Computed values

Within SevenNet-l3i5 (machine-learned potential), Au<sub>2</sub>CdInSn (space group P-6m2, #187) is found to have a K<sub>0</sub> of 60 GPa.

Cu<sub>3</sub>BrI<sub>2</sub> (space group Imm2, #44) was studied in PBE, where its K<sub>0</sub> equals 40 GPa.

Sn<sub>3</sub>SiS<sub>4</sub>Se<sub>4</sub> (space group P1, #1) was studied in MACE-MPA-0 (machine-learned potential), where its K<sub>0</sub> equals 14 GPa.

Within PBE, Y<sub>2</sub>ScInN<sub>4</sub> (space group Cm, #8) is found to have a K<sub>0</sub> of 158 GPa.